- GdRu2 (Fd-3m), on the lattice of GdFe2: DFT-r2SCAN lowest optical phonon at the zone centre (negative if imaginary) 62.90 cm⁻¹
- In₅Sn (No. 12): SevenNet-l3i5 (machine-learned potential) bulk modulus 37 GPa
- HfTi₂SiC₄ (No. 156): PET-OMat-S+D3(BJ) (machine-learned potential) lowest optical phonon at the zone centre (negative if imaginary) 67.96 cm⁻¹
- HgScAu₂Si₂ (No. 187), +1.5% (0001) biaxial strain: DFT-r2SCAN lattice constant a 4.291 Å, lattice constant c 7.055 Å, density 10.27 g/cm³, mean distance to the nearest neighbour 2.657 Å, shortest distance from Si to its first shell of neighbours 2.539 Å, longest distance from Si to its first shell of neighbours 2.790 Å
- In₇Sn₂ (No. 162), -0.8% (112̄0) biaxial strain: OFR2 volume 25.5 Å³ per atom
- TiSn₃S₃Se₅ (No. 156), +0.8% strain applied along the [11̄00] axis: r²SCAN+D3(BJ) (remark: doubtful) lowest optical phonon at the zone centre (negative if imaginary) 15.49 cm⁻¹
- ZrTi₅O₂ (No. 44): DFT-r2SCAN (remark: doubtful: the cells may differ in a second way, such as a distortion that only some of them made, so their differences needn't come from the stated change) mean distance from Ti to its 2 nearest neighbours 2.069 Å
- Sc₃GaN₄ (No. 65): DFT-r2SCAN density 4.913 g/cm³, mean distance to the nearest neighbour 2.198 Å, lattice constant a 6.233 Å, lattice constant b 8.994 Å, lattice constant c 3.142 Å, mean distance from the Ga site to its 6 nearest neighbours 2.207 Å